Calculated properties

When a neutral Ni-on-S antisite in AgNiSO4F (P-1) (32-atom cell, from the pure elements) is calculated with MS-PBEl (remark: doubtful: it includes the strain energy of another functional's geometry), the formation enthalpy is 4.78 eV. When Sc₂InSe (R3̄m) is calculated with OFR2, the density of states N(E) averaged over approximately EF ± 0.4 eV is 0.506 states/eV per atom. We ran r²SCAN on RbK₃Te₂Br₈I₄ (Pm) and found that its mean atomic volume is 38.4 Å³ per atom. We ran r2SCAN+SOC on Mo₄BSi (P4/mcc) and found that its E_f is -0.30 eV per atom. We ran TM on Sc₂In₃ (P4/m) and found that its density of states N(E) averaged over approximately EF ± 0.4 eV is 0.694 states/eV per atom. We ran r²SCAN on a neutral Pd-site vacancy (site 2 of 4) in Fe₃Co₂Pd₄Ni₃ (Pmm2) (vs. pure elements, 48 atoms/cell) and found that its formation enthalpy is 1.96 eV. We ran vdW-DF3-opt1 on the (110) surface of RhAu8 (I4/mmm) (12.1 Å film) and found that its density of states N(E) averaged over approximately EF ± 0.2 eV is 0.523 states/eV per atom. When a (100) film of RbCaSb (about 11 Å thick, with Ba for the outermost Ca) is calculated with r²SCAN, the calculated minimum vertical band gap is 1.196 eV. When a neutral N interstitial in PbC2N2S2 (C2/c) (28-atom cell) is calculated with TASK, the total magnetic moment per cell is 1 μB and the largest local magnetic moment (spin contribution) is 0.348 μB. When epsilon-tantalum nitride (P6̄2m) is calculated with HSE12s, the density of states N(E) averaged over approximately EF ± 0.4 eV is 0.074 states/eV per atom. When a (010)-oriented surface of TiCo₃Al₂ (Cmmm) (6.1 Å slab) is calculated with BEEF-vdW, the density of states N(E) averaged over approximately EF ± 0.2 eV is 0.836 states/eV per atom and the largest local magnetic moment (spin contribution) is 0.000 μB. We ran HSE on a neutral Al-on-Y antisite in LaYZnAl (F-43m) (32-atom cell, from the pure elements) (remark: doubtful: it includes the strain energy of another functional's geometry) and found that its formation enthalpy is 0.95 eV. We ran PET-OMAD-S (machine-learned potential) on a neutral Nb-site vacancy (site 2 of 4) in Nb₁₅Ru (Pm3̄m) (supercell size: 32 atoms, chemical potential limit: Nb-rich) and found that its formation enthalpy is 2.25 eV. When a Re substitutional on Ta in CsB₂TaO₆ (Pmn2₁) (1 out of 4) is calculated with GGA-PBEsol, the ΔE_sub is 5.85 eV. We ran rev-vdW-DF2 on Bi substituting for Te in 1T-TiTe2 (P-3m1) (1 in 18) and found that its ΔE_sub is 1.19 eV. When Li₂HfTiRh₂Pb₂ (P4̄m2) is calculated with ωB97X, the lowest photon energy hν with α ≥ 10 μm⁻¹ is 5.677 eV, the reflectivity at 589 nm is 26.78 %, the real part of the complex refractive index at 589 nm is 3.145, the optical constant k at λ = 589 nm is 0.000, the real part of the complex refractive index at 193 nm is 4.868 and the optical constant k at λ = 193 nm is 2.984. When perovskite CuSeO3 (Pnma) is calculated with PBEsol+SOC, the calculated largest energy gap near the Fermi level is 2.475 eV and the calculated E_gap (HOMO-LUMO) is 0.203 eV. Experiment gives CuSeO3 (phase not stated) a band gap of 3.9 eV. When a (110)-oriented surface of Sc₃Pd₂ (P4/mmm) (4.6 Å slab) is calculated with r²SCAN, the surface energy per unit area is 1.17 J/m^2. When a neutral Sr-site vacancy in Sr₂Rh₃Pt (R3̄m) (24-atom supercell) is calculated with r2SCAN+D3(BJ)-ATM, the density of states N(E) averaged over approximately EF ± 0.4 eV is 0.999 states/eV per atom. We ran r2SCAN+D3(BJ)-ATM on a two-dimensional (2D) nanosheet of RhBr₃ (rhodium(III) bromide) and found that its ionisation energy is 6.41 eV. We ran HSE on a (101)-oriented surface of Sc₅Ru₄Pt (P4/mmm) (6.2 Å slab) and found that its density of states N(E) averaged over approximately EF ± 0.2 eV is 0.347 states/eV per atom. We ran LAK on an I substitutional on Se (site 2 of 4) in NbW₃Se₈ (Pmm2) (1 out of 16) and found that its density of states N(E) averaged over approximately EF ± 0.4 eV is 0.254 states/eV per atom. We ran r²SCAN on a Si substitutional on N (site 3 of 7) in Sc₃In₂Ga₂N₇ (R3m) (4.76% Si substitution) and found that its calculated largest energy gap near the Fermi level is 0.278 eV and its calculated E_gap (HOMO-LUMO) is 0.000 eV. When a Sn substitutional on Al in LuAlB₂O₆ (R3̄) (1 out of 4) is calculated with PET-OMat-S (machine-learned potential), the ΔE_sub is 4.93 eV. When a (112̄0)-oriented surface of ScVB₄ (P6/mmm) (6.0 Å slab) is calculated with GGA-PBEsol, the workfunction is 4.61 eV. We ran GGA-PBEsol on a neutral Pt-site vacancy in PtNi₃Al₄ (I4/mmm) (32-atom supercell) and found that its density of states N(E) averaged over approximately EF ± 0.4 eV is 0.435 states/eV per atom. We ran v2-sregTM on a S substitutional on O in melanothallite (Cu₂OCl₂) (1 out of 6) and found that its density of states N(E) averaged over approximately EF ± 0.4 eV is 0.657 states/eV per atom. We ran GGA-PBEsol on a Fe substitutional on Cu in quadruple perovskite CeMn₄Cu₃O₁₂ (1 out of 6) and found that its ΔE_sub is -0.30 eV. We ran r2SCAN-L on a (101̄1)-oriented surface of D019 WIr₃ (16.1 Å slab) and found that its workfunction is 4.83 eV. We ran r²SCAN on B2 PtAl and found that its a is 3.066 Å, its mass per unit volume is 12.80 g/cm^3, its avg. NN distance rNN is 2.655 Å and its minimum interatomic distance is 2.655 Å. When PtAl (P213) is measured, the density is 12.8 g/cm³ (X-ray). We ran DD-r2SCANH on a Bi substitutional on Si in tetragonal silicon disulfide (1 out of 16) and found that its calculated largest energy gap near the Fermi level is 1.837 eV, its calculated E_gap (HOMO-LUMO) is 1.407 eV, its total magnetic moment per cell is 1 μB and its largest local magnetic moment (spin contribution) is 0.154 μB. We ran r²SCAN on a neutral Cu-site vacancy (site 3 of 3) in YZr₂Cu₉ (R3̄m) (36-atom supercell) and found that its average outward relaxation of the first-neighbor shell around the defect is -0.039 Å and its largest displacement magnitude among host-lattice atoms is 0.229 Å.